At the RPBE level, the Σ3 (111)[1-10] symmetric tilt grain boundary in fluorite NiSi2 (pulled along its normal at 0 K with the lateral lattice held, 30-site bicrystal 3.8 Å across at its narrowest with boundaries 16 Å apart) (remark: not checked against measurements) shows a relative change in ideal tensile strength versus bulk loaded along the same direction in the primitive cell of -53.1 %.

According to DFT-r2SCAN, CsCl-type RuAl, Σ3 (111)[1$\bar{1}$0] symmetric tilt GB (pulled along its normal at 0 K with the lateral lattice held, 28-site bicrystal 4.2 Å across at its narrowest with boundaries 12 Å apart) (remark: not checked against measurements; the perfect crystal has a lower magnetic state at its highest stress) has a relative change in ideal tensile strength versus bulk loaded along the same direction in the primitive cell of -14.1 %.